Compound & System & Theory & Remark & Si–H distance of the newly created bond at the product geometry [Å] \\
\hline
(100) surface of Si0.5Ge0.5 in the 2×1 reconstruction with one H at each end of every dimer & etch step H(g) → H (on the site's neighbour Si), with the surface's Si-Si parted (the first reaction of H• near the Ge-Si back bond of (*Ge)(*Si)(*SiH)GeH), near the site: one Si that starts bonded to Si at 2.34, Si at 2.36, Si at 2.39 and Ge at 2.40 Å, 1.22 nm² cell & r²SCAN+rVV10 & one random arrangement of the alloy & 1.51 \\